Calculated properties

We ran r2SCAN on an O atom (neighbours Ga at 1.85 Å (which has 4 O), Zn at 1.90 Å (4 O), In at 2.22 Å (4 O), In at 2.32 Å (6 O); 3.49 Å from the defect) at an O vacancy holding one H (charge +1; as H on metal; the missing O was bonded to 1 In and 2 Ga; nearest metals In at 1.9 Å, Ga at 2.4 Å, Ga at 2.7 Å, Zn at 3.2 Å and Zn at 3.3 Å) in amorphous phase of In-Ga-Zn-O with 2:1:1 cation stoichiometry (remark: not checked against measurements; a learned potential made the glass; without the cell's charged background, about 0.2 eV higher per unit of positive charge; with the core hole its sign may differ) and found that its ΔEB(O 1s, initial state) with respect to the pristine-film O average is -0.07 eV and its O 1s binding energy shift without final-state effects, relative to the same atom in the absence of the defect is -0.35 eV.